Task: estimate the DFT (PBEsol) result for SnGe (space group F4̄3m, cubic) (remark: doubtful).
Answer: DOS within ~0.2 eV of EF 0.036 states/eV per atom

Task: estimate the DFT (PBEsol) result for Cu₃Ni₃Sb₂ (space group P4̄m2, tetragonal).
Answer: DOS within ~0.2 eV of EF 0.519 states/eV per atom

Q: What does DFT (PBEsol) give for TiAl2 (space group Cmmm)?
A: The DOS within ~0.2 eV of EF is 0.430 states/eV per atom.

Q: What does DFT (PBEsol) give for MgLi (space group P6̄m2, hexagonal) ((101̄0) in-plane biaxial strain of +1.5%)?
A: The DOS within ~0.2 eV of EF is 0.468 states/eV per atom, the ⟨vF⟩ is 8.220 10⁵ m/s, the strain energy per atom is 0.716 meV/atom and the average in-plane stress (σxx + σyy)/2 (tensile > 0) is 0.356 GPa.

Task: estimate the DFT (r2SCAN) result for Nb₂SiC (space group P4/mmm, tetragonal) ((001) in-plane biaxial strain of -2%).
Answer: DOS within ~0.2 eV of EF 0.477 states/eV per atom and ⟨vF⟩ 6.289 10⁵ m/s

Q: What does r2SCAN+rVV10 give for In₂B₃N₄P (space group R3m, rhombohedral)?
A: The DOS within ~0.2 eV of EF is 0.180 states/eV per atom.

Task: estimate the DFT (r2SCAN) result for an atomically thin sheet of NbHfSe₂Te₂.
Answer: DOS within ~0.2 eV of EF 0.513 states/eV per atom

Task: estimate the LDA (VWN) result for TaWS3Se (space group P3m1).
Answer: DOS within ~0.2 eV of EF 0.430 states/eV per atom

Task: estimate the DFT (r2SCAN) result for Nb₂Ta₂AsP₃ (space group Cm, monoclinic) ((010) in-plane biaxial strain of +2.4%).
Answer: DOS within ~0.2 eV of EF 0.127 states/eV per atom

Q: What does BLYP give for Ru (space group Fm3̄m, cubic)?
A: The DOS within ~0.2 eV of EF is 1.226 states/eV per atom, the ⟨vF⟩ is 6.336 10⁵ m/s, the Voigt–Reuss–Hill shear modulus is 153.2 GPa, the isotropic Young's modulus in the Voigt–Reuss–Hill (VRH) scheme is 385.0 GPa, the single-crystal elastic constant C11 is 401.9 GPa and the single-crystal elastic constant C12 is 194.7 GPa.
Experiment gives Ru (P63/mmc) a shear modulus of 172.6 GPa. Experiment gives Ru (hcp, P63/mmc) a Young's modulus of 414 GPa (293 K, static).

Q: What does AM05 give for B2 AgMg (space group Pm3̄m, cubic)?
A: The DOS within ~0.2 eV of EF is 0.274 states/eV per atom and the ⟨vF⟩ is 12.87 10⁵ m/s.

Task: estimate the DFT (PBEsol) result for HfZrC2 (space group R-3m) (-2% biaxial strain in the (0001) plane).
Answer: DOS within ~0.2 eV of EF 0.151 states/eV per atom, ⟨vF⟩ 5.796 10⁵ m/s, strain energy per atom 16.82 meV/atom and average in-plane stress (σxx + σyy)/2 (tensile > 0) -11.12 GPa

Task: estimate the DFT (PBEsol) result for PbFCl-type SmOCl ((110) in-plane biaxial strain of -0.8%).
Answer: DOS within ~0.2 eV of EF 2.377 states/eV per atom, spin polarization ratio near the Fermi energy 100 %, maximum local spin moment 4.967 Bohr magnetons, strain energy per atom 1.012 meV/atom and average in-plane stress (σxx + σyy)/2 (tensile > 0) -1.256 GPa

Task: estimate the DFT (LDA) result for Pd₃Pt₂Ge₂Si₃ (space group P3m1, trigonal).
Answer: DOS within ~0.2 eV of EF 0.384 states/eV per atom

Task: estimate the PW91 result for PbSc₂SrO₆ (space group P4/mmm, tetragonal).
Answer: DOS within ~0.2 eV of EF 0.979 states/eV per atom

Task: estimate the revPBE+D3(BJ) result for AlB₃N₃As (space group P3m1, trigonal).
Answer: DOS within ~0.2 eV of EF 0.212 states/eV per atom